With HSE06+D3, we obtain for Bi3SbTe6 in R-3m, no. 166 a formation energy of -0.22 eV per atom.
Calculations on the Ho-Ga compound Ho3Ga4 in Immm, no. 71 with r²SCAN+rVV10 yield a volume of 21.8 Å³ per atom.
With r²SCAN, from the Fermi surface, we obtain for the strontium rhodium boride SrRh2B2 in Fddd, no. 70 a mean plasma frequency of 2.32 eV.
With isotropic Eliashberg theory in r²SCAN, we obtain for the niobium copper silicide Nb2CuSi2 in Immm, no. 71 a superconducting temperature by isotropic Eliashberg theory in r2SCAN, with any correction for spin-orbit coupling of 0.2 K.
Calculations on LN-type zinc tin trioxide(10-17) surface with r2SCAN meta-GGA yield a surface energy of 1.63 J/m².
With r2SCAN meta-GGA, we obtain for the Mg-Sn compound Mg3Sn in P6_3/mmc, no. 194 a width of the hyperbolic range of photon energy of 0.00 eV, a chroma C* of 2, a lightness L* of 90.1, a redness a* of 1, a yellowness b* of -1 and a least plasma energy over polarisations of 5.82 eV.
With r²SCAN, Reuss's bound at 300 K, we obtain for the niobium aluminum nitride Nb3Al2N in P4_132, no. 213 a Reuss bulk modulus at 300 K by r2SCAN of 200.7 GPa.
With Boltzmann equation in r²SCAN, we obtain for LiNbO3-type lithium metatantalate a share of the lattice thermal conductivity that is tunnelling between modes at 300 K by the Boltzmann equation in r2SCAN of 6.00 %, a ratio of the best direction's lattice thermal conductivity to the worst's at 300 K by the Boltzmann equation in r2SCAN of 1.39, a lattice thermal conductivity in its worst direction at 300 K by the Boltzmann equation in r2SCAN of 5.95 W/(m K), a mean width of the phonons, as a share of their frequency, at 300 K by the Boltzmann equation in r2SCAN of 2.60 % and a mean lattice thermal conductivity in r2SCAN at 300 K of 6.7 W/(m K). In the lab, LiTaO3 (R3c) shows a thermal conductivity of 4.2 W/(m K) (single crystal).